| Compound | Symmetry | System | Method | Remark | Result |
|---|---|---|---|---|---|
| RhCuSe4 | P2/m | - | GGA-PBEsol | - | bulk elastic modulus 50 GPa |
| Co3Mn2Si | Cmmm, #65 | - | vdW-DF2 | doubtful: it includes the strain energy of another functional's geometry | formation energy per atom -0.13 eV per atom |
| Br6GeScTl | P312, #149 | (11-20) slab, film 7.0 angstroms in thickness | HSE06 | - | mean distance to the closest neighbouring atom 2.601 Å; slab thickness between the outermost nuclei 6.216 Å; minimum distance between any two atoms 2.446 Å |
| PtRhScY | P4mm, #99 | (110) slab, film 11.7 angstroms in thickness | EV93 | - | workfunction 3.13 eV |